Simulation summary

| Compound | Symmetry | System | Theory | Remark | Result |
|---|---|---|---|---|---|
| BN | F-43m | interstitial H, charge +1, atom: B with 1 H at 1.40 Å and 3 N at 1.46 to 1.51 Å, 1.4 Å from the defect | HSE06 ΔSCF on r²SCAN geometries | such values missed their lab check, which had only other elements | ΔE$_{B}$(B 1s) relative to the perfect crystal 1.94 eV |
| 4H-SiC | - | B atom occupying a C lattice site adjacent to the C self-interstitial, 4H polytype, charge -1, on the C site with 4 Si at 1.89 Å, atom: B with 1 C at 1.45 Å and 2 Si at 1.88 to 1.89 Å, part of the defect | HSE06 ΔSCF on r²SCAN geometries | such values missed their lab check, which had only other elements | B 1s BE shift referenced to the boron-on-silicon defect with charge -1 -2.23 eV |
| 0.25 ML O(hcp)/Ru(0001)-(2×2) | - | B atom (bonded to 4 H and B, and to Ru of the surface) of intact adsorbed B2H6, at a coverage of 0.99/nm² | r²SCAN ΔSCF on r²SCAN+rVV10 geometries | not checked against measurements; at best metastable, as a reacted form is lower | B 1s binding energy shift with respect to B bound to 4 H and another B in gaseous B$_{2}$H$_{6}$ (adsorbate-free surface's work function added) -1.81 eV; initial-state contribution to the B 1s core-level shift relative to B bonded to 4 H and B in gas-phase B$_{2}$H$_{6}$ (work function of the adsorbate-free surface added) 1.48 eV; core-hole relaxation part of the work-function-corrected ΔE$_{B}$(B 1s) w.r.t. B attached to 4 H and B in gas-phase B$_{2}$H$_{6}$ (adsorbate-free surface's φ added) -3.29 eV |
| dried amorphous SiO2, with strained, exposed Si and 1.4 free OH per nm² | - | B atom (in BCl2; bonded to 2 Cl, and to O of the surface) of reacted BCl3 (split into BCl2 (on O) and Cl (on Si)), coverage 0.69 per nm² | PBEsol ΔSCF on r²SCAN+rVV10 geometries | not checked against measurements; one small patch, and a learned potential made the glass; the surface is metastable, as it has a lower form; other products may be lower | ΔE$_{B}$(B 1s) relative to B bound to 3 Cl in BCl$_{3}$(g) -0.79 eV |
| 2×1-reconstructed Si(100) slab with both atoms of every dimer singly H-terminated | - | B atom (bonded to 4 H, and to Si of the surface) of intact adsorbed BH3, at a coverage of 0.85/nm² | PBEsol ΔSCF on r²SCAN+rVV10 geometries | not checked against measurements | ΔE$_{B}$(B 1s) relative to B bound to 3 H in BH$_{3}$(g) -5.05 eV |
| amorphous Al2O3 with 7.2 F per nm² | - | B atom (bonded to 3 Cl, and to O of the surface) of intact adsorbed BCl3, coverage 0.90 per nm² | PBEsol ΔSCF on r²SCAN+rVV10 geometries | not checked against measurements; one small patch, and a learned potential made the glass; the surface is metastable, as it has a lower form; partly dissociated, with a bond stretched by over 18%; at best metastable, as a reacted form is lower; a bond of the surface opens | ΔE$_{B}$(B 1s) relative to B bound to 3 Cl in BCl$_{3}$(g) -0.57 eV |